crystal & symmetry & method & result \\
\hline
SiN2 & Pa-3 & r2SCAN, quasi-harmonic to first order & α_V/3 at 300 K (r2SCAN) 3.2 ppm/°C; r2SCAN average linear TEC in the range 300–1000 K 5.2 ppm/°C; average Grüneisen parameter at 300 K (r2SCAN) 1.21; constant-volume thermal pressure coefficient at 300 K from the r2SCAN functional 3.22 MPa/K \\
WBeB & P6_3/mmc & r2SCAN, quasi-harmonic to first order & α_V/3 at 300 K (r2SCAN) 6.0 ppm/°C; r2SCAN average linear TEC in the range 300–1000 K 7.7 ppm/°C; average Grüneisen parameter at 300 K (r2SCAN) 1.71; constant-volume thermal pressure coefficient at 300 K from the r2SCAN functional 5.05 MPa/K \\
LaThCo4B4 & P4/mmm & r2SCAN, quasi-harmonic to first order & α_V/3 at 300 K (r2SCAN) 7.0 ppm/°C; r2SCAN average linear TEC in the range 300–1000 K 8.1 ppm/°C; average Grüneisen parameter at 300 K (r2SCAN) 1.26; constant-volume thermal pressure coefficient at 300 K from the r2SCAN functional 3.20 MPa/K \\
AgCuAl2S4 & I-4 & r2SCAN, quasi-harmonic to first order & α_V/3 at 300 K (r2SCAN) 8.0 ppm/°C; r2SCAN average linear TEC in the range 300–1000 K 9.0 ppm/°C; average Grüneisen parameter at 300 K (r2SCAN) 1.02; constant-volume thermal pressure coefficient at 300 K from the r2SCAN functional 1.86 MPa/K; linear thermal expansion coefficient along the a axis at 300 K (r2SCAN) 11.9 ppm/°C; axial thermal expansivity along b at T = 300 K from r²SCAN 11.9 ppm/°C \\